r2SCAN run on hexagonal Ge2 Ir3 Si1 Ti3 (P6̄2m) finished: average imaginary part of the interband relative permittivity (800–2500 nm) = 30
r2SCAN run on tetragonal Au1 Cu1 Ta1 Ti1 (P4mm) finished: average imaginary part of the interband relative permittivity (800–2500 nm) = 27